Calculations on SrCu in R-3m (-0.75% biaxial strain in the (0001) plane) with r2SCAN yield a density of states within about 0.2 eV of the Fermi level of 0.532 states/eV per atom, a mean Fermi velocity of 5.180 10⁵ m/s, an energy relative to the unstrained cell of 0.919 meV/atom and a mean in-plane stress, positive in tension of -0.564 GPa.